DFT results

Task: estimate the ωB97M-V/SMD//B3LYP-D4 result for neutral Ge–S bond hydrolysis in GeH2(OH)–SGeH3 (GeS2 cluster model) in water (+3 explicit H2O, pure H2O, associative) (remark: this method missed its lab check; no saddle was found, so a constrained structure stands in for it).
Answer: second-step (Ge–S bond scission) transition-state electronic energy relative to the reactants at infinite separation 40.3 kJ/mol